First-principles data

Task: estimate the GGA-PBEsol result for CaSWO6 [P3].
Answer: Voigt–Reuss–Hill shear modulus 27.42 GPa, VRH-averaged elastic modulus E 70.77 GPa, elastic modulus C11 110.8 GPa, elastic modulus C12 51.54 GPa and elastic modulus C13 35.83 GPa